| crystal | space group | method | result |
|---|---|---|---|
| Ca6ZrO8 | Fm-3m | r2SCAN0 | magnetic moment per atom 0.00 μ_B/atom |
| LaY10Ta4TcO28 | P2, no. 3 | r²SCAN | enthalpy of formation -3.54 eV per atom |